Calculated properties

C26H10F2N4S2 (P-1), at 4 GPa; rVV10 (remark: doubtful: the cell isn't fully relaxed); calculated E_gap: 0.37 eV